gas-phase dissociative ionization e⁻ + Hf(NiPr2)(OMe)3 → Hf(NiPr2)(OMe)2⁺ (rearranged) + OCH3 + 2 e⁻ by r²SCAN-D4//ωB97X-D3(BJ) (remark: not checked against measurements) → reaction threshold energy from thermochemistry at 0 K 10.19 eV
amorphous In-Ga oxide (In:Ga = 1:2), In atom (with a share of the trapped electrons; neighbours O at 2.12, 2.21, 2.23, 2.34 and 2.41 Å; nearest metal In at 2.78 Å; 2.61 Å from the defect) at interstitial H (charge -1; as a hydroxyl; nearest metals Ga at 2.4 Å, Ga at 2.6 Å, In at 2.6 Å, Ga at 2.7 Å and In at 3.0 Å) by DFT (r2SCAN) (remark: not checked against measurements; a learned potential made the glass; metals trap two of the electrons, and in HSE06 such forms are almost never as stable as charge +1; without the cell's charged background, about 0.2 eV higher per unit of positive charge; with the core hole its sign may differ) → initial-state ΔBE(In 1s) vs. the In mean in the defect-free film 0.20 eV, initial-state ΔBE(In 1s) vs. the same atom without the defect 0.01 eV
an N dangling bond (backed by three Ga) with S in place of the N near the interface of Si3N4 on the polar faces of GaN, 1.0 Å into the GaN from interface 2, the N face, (000-1), of GaN against Si3N4 by TASK (remark: one site in one model; the carrier is trapped on other atoms nearby; the same calculation in HSE06 missed its lab check) → Et − Ev (+2/+1), GaN 0.08 eV
β-PbF2(111), reaction Pb(C2H5)* + F* → Pb vacancy + PbF(C2H5)(g) at a top Pb atom (originally bonded to 7 F), 1.35 nm² cell by r²SCAN+rVV10 (remark: not checked against measurements; may include a rearrangement of the surface; the vacancy's form may be peculiar to r2SCAN+rVV10) → desorption energy (E_des) of the etch product 2.24 eV
Si on Hf's site near the interface of monoclinic HfO2(001) on amorphous SiO2, interface 1 + 5.8 Å into m-HfO2, 7 oxygen neighbours by hybrid DFT (HSE06) (remark: one site in one model) → total spin magnetization in charge state -2 0.00 μ_B, shortest bond distance from the Si atom, to a neighbouring O, charge state -2 1.765 Å, q_IAO(Si), charge state -2 0.78 e
surface reaction HCOO_ads → CO2_ads + H_ads on single-crystal Pt(111) by harmonic transition-state theory on r²SCAN+rVV10//rev-vdW-DF2 (remark: the same calculation in rev-vdW-DF2 missed its lab check on barriers) → log10(k1/s⁻¹), forward step, T = 200 °C 3.1, log10(k1/s⁻¹), forward step, T = 300 °C 4.9, log10(k1/s⁻¹), forward step, T = 400 °C 6.2, log10 kb (s⁻¹ per site, unit coverages) at 300 °C -1.5
glassy Ga2O3, O atom (bonded to 3 Ga; to 4 Ga without the defect; 1.80 Å from the defect) at an O vacancy (charge +2; the missing O was bonded to 4 Ga; nearest metals Ga at 2.0 Å, Ga at 2.1 Å, Ga at 2.5 Å, Ga at 2.7 Å and Ga at 3.1 Å) by DFT (r2SCAN) (remark: not checked against measurements; a learned potential made the glass; without the cell's charged background, about 0.2 eV higher per unit of positive charge; with the core hole its sign may differ) → initial-state ΔBE(O 1s) vs. the O mean in the defect-free film -0.21 eV, initial-state ΔBE(O 1s) vs. the same atom without the defect 0.20 eV
the aqueous cleavage of the Si-N bond of Si(NHSiH3)(NH2)2-NH2 (a cluster model of silicon nitride) by H2F3⁻, 3 further explicit waters, etchant at 1 mol/L, associative path by ωB97M-V/SMD//B3LYP-D4 (remark: this method missed its lab check) → ΔE_elec of the reactant complex vs. separated reactants -74.6 kJ mol⁻¹, electronic energy of the first saddle point (Si–F bond formation) measured from the separated reactants -62.7 kJ mol⁻¹, ΔEel (separated reactants → INT1 adduct) -129.9 kJ mol⁻¹, electronic energy of the addition intermediate Int2 relative to the separated-reactant asymptote -133.2 kJ mol⁻¹, electronic energy ΔEel of the second TS (H transfer with rupture of the Si–N bond) referenced to the infinitely separated reactants -87.7 kJ mol⁻¹, Eel(product complex) − Eel(separated reactants) -184.9 kJ mol⁻¹
single Sn adatom at a densely packed step edge of Au(100) by RPBE → adatom energy at the step bottom relative to the terrace 0.038 eV
the aqueous cleavage of the Hf-O bond of Hf(OSiH3)2(OH)-OSiH3 (a cluster model of a silicate of Hf) by F⁻, 3 further explicit waters, etchant at 1 mol/L, a path on which the metal first binds the new group by ωB97M-V/C-PCM//B3LYP-D4 (remark: this method missed its lab check; includes the metal's uptake of water; the metal may hold too few waters; forms with a further bridge, which can be much lower, were left out) → ΔG of the product complex vs. separated reactants (25 °C) -84.0 kJ mol⁻¹
w-aluminum nitride, chromium on the aluminum site, charge -1, spin 2, about C3v symmetry, nucleus: Cr with 4 N at 2.03 to 2.07 Å, part of the defect and with the most spin by PBEsol on HSE06 geometries (remark: not checked against measurements) → nuclear quadrupole coupling e²qQ/h of ⁵³Cr -43.7 MHz
interstitial Nb in amorphous MoN, optimized from starting points in the largest free-volume pockets, avg. over sites by RPBE on r²SCAN geometries (remark: not checked against measurements; a learned potential made the glass) → dissolution energy relative to bulk Nb -0.47 eV